Calculations on orthorhombic ZnSiN2 [Pna21] with B3PW91 yield a computed maximum gap around the Fermi energy of 5.178 eV and a computed highest occupied to lowest unoccupied eigenvalue gap of 5.178 eV.
With TASK, we obtain for MgAgCl3 [P21/m] a computed maximum gap around the Fermi energy of 4.669 eV and a computed highest occupied to lowest unoccupied eigenvalue gap of 4.669 eV.